We ran r2SCAN+rVV10 with HSE06 band edges on YB₂(101̄1) [P6/mmm]/InP(110) [F4̄3m] (remark: this method failed a lab check: a barrier's change between two metals on one substrate) and found that its φBn is 0.344 eV and its φBp is 1.04 eV. When a HfN/ZnSe(110) stack is calculated with r2SCAN with HSE06 band edges (remark: this method failed a lab check: a barrier's change between two contacts on one III–V crystal; this method failed a lab check: a barrier's change between two nitrides or other such compounds on Si or Ge), the φBn is 0.827 eV and the φBp is 1.46 eV. We ran r2SCAN+rVV10 with HSE06 band edges on WSi₂(001) [I4/mmm]/ZnAl₂Te₄(100) [I4̄] (remark: this method failed a lab check: a barrier's change between two metals on one substrate) and found that its φBn is 1.03 eV and its φBp is 1.17 eV. We ran r2SCAN with HSE06 band edges on a SrGe/Ge(100) stack and found that its φBn is 0.496 eV and its φBp is 0.156 eV. We ran r2SCAN+rVV10 with HSE06 band edges on Fm-3m Pt(111) on Fdd2 Sr3P4(010) (remark: this method failed a lab check: a barrier's change between two metals on one substrate) and found that its φBn is 0.624 eV and its φBp is 0.877 eV. When 1L-MoSSe (S side down)/Hf(0001) is calculated with r2SCAN+rVV10 with HSE06 band edges (remark: the sheet didn't stay whole; this method failed a lab check: a barrier's change between two contacts, against spectra), the φBn is 0.801 eV and the φBp is 1.15 eV. When P6/mmm YSi2(10-10) on F-43m GaP(110) is calculated with r2SCAN+rVV10 with HSE06 band edges (remark: this method failed a lab check: a barrier's change between two metals on one substrate), the φBn is 1.14 eV and the φBp is 1.08 eV. When 1L-GaSe/Nb(100) is calculated with r2SCAN+rVV10 with HSE06 band edges (remark: the sheet didn't stay whole; this method failed a lab check: a barrier's change between two contacts, against spectra), the φBn is 1.72 eV and the φBp is 1.27 eV. When Pd(111) on Al2O3(01−12) (corundum structure) is calculated with r2SCAN+rVV10 with HSE06 band edges, the φBn is 4.61 eV. We ran r2SCAN+rVV10 with HSE06 band edges on I4/mcm Co2B(110) on Pnma MoO3(100) (remark: this method failed a lab check: a barrier's change between two metals on one substrate) and found that its φBn is 0.254 eV and its φBp is 2.95 eV. We ran r2SCAN+rVV10 with HSE06 band edges on Immm Nb3B4(001) on P63mc AlN(11-20), fit 2 (remark: this method failed a lab check: a barrier's change between two metals on one substrate) and found that its φBn is 2.42 eV and its φBp is 3.23 eV. We ran r2SCAN+rVV10 with HSE06 band edges on CuPd(110) on Sc2O3(110) (bixbyite structure) and found that its φBn is 2.59 eV. We ran r2SCAN with HSE06 band edges on a TaN/CdSe(0001̄) stack (remark: this method failed a lab check: a barrier's change between two contacts on one III–V crystal; this method failed a lab check: a barrier's change between two nitrides or other such compounds on Si or Ge) and found that its φBn is -0.111 eV and its φBp is 1.53 eV. We ran r2SCAN with HSE06 band edges on a Ta/InGaP₂(110) stack (remark: this method failed a lab check: a barrier's change between two contacts on one III–V crystal; this method failed a lab check: a barrier's change between two nitrides or other such compounds on Si or Ge) and found that its φBn is 1.01 eV and its φBp is 0.723 eV. We ran r2SCAN+rVV10 with HSE06 band edges on TiAl(001) [P4/mmm]/Sc₄C₃(100) [I4̄3d] (remark: this method failed a lab check: a barrier's change between two metals on one substrate) and found that its φBn is 0.485 eV and its φBp is 0.484 eV. We ran r2SCAN+rVV10 with HSE06 band edges on Ti₂AlN(0001) [P6₃/mmc]/BN(111)A [F4̄3m], lattice match 4 (remark: this method failed a lab check: a barrier's change between two metals on one substrate) and found that its φBn is 3.18 eV and its φBp is 2.62 eV. We ran r2SCAN+rVV10 with HSE06 band edges on TiAl(101) [P4/mmm]/Ba₅Nb₄O₁₅(0001) [P3̄m1] (remark: this method failed a lab check: a barrier's change between two metals on one substrate) and found that its φBn is 0.475 eV and its φBp is 3.63 eV. We ran r2SCAN+rVV10 with HSE06 band edges on WN(0001) [P6̄m2]/ZrMo₂O₈(201̄) [C2/c] (remark: this method failed a lab check: a barrier's change between two metals on one substrate) and found that its φBn is 0.515 eV and its φBp is 3.82 eV. We ran r2SCAN+rVV10 with HSE06 band edges on ScSb(100) [Fm3̄m]/Si₃Ge(110) [P4̄m2] [diamond structure (100)] (remark: this method failed a lab check: a barrier's change between two metals on one substrate) and found that its φBn is 0.592 eV and its φBp is 0.232 eV. We ran r2SCAN+rVV10 with HSE06 band edges on MoSi₂(110) [I4/mmm]/La₂O₂Te(103) [I4/mmm], lattice match 4 (remark: this method failed a lab check: a barrier's change between two metals on one substrate) and found that its φBn is 1.27 eV and its φBp is 1.34 eV. We ran r2SCAN+rVV10 with HSE06 band edges on NdS(100) [Fm3̄m]/BaSe(100) [Fm3̄m] (remark: this method failed a lab check: a barrier's change between two metals on one substrate; 4f levels left out) and found that its φBn is 0.107 eV and its φBp is 2.56 eV. When 1L-α-In₂Se₃ (tetrahedral In down)/Hf(101̄0) is calculated with r2SCAN+rVV10 with HSE06 band edges (remark: the sheet didn't stay whole; this method failed a lab check: a barrier's change between two contacts, against spectra), the φBn is 0.423 eV and the φBp is 1.11 eV. When P4/mmm TiAlN2(001) [rock salt (100)] on F-43m ScAuSn(110), fit 2 is calculated with r2SCAN+rVV10 with HSE06 band edges (remark: this method failed a lab check: a barrier's change between two metals on one substrate), the φBn is 0.334 eV and the φBp is -0.179 eV. We ran r2SCAN+rVV10 with HSE06 band edges on 1L-arsenene/HfN(100) (remark: the sheet didn't stay whole; this method failed a lab check: a barrier's change between two contacts, against spectra) and found that its φBn is 0.450 eV and its φBp is 1.66 eV.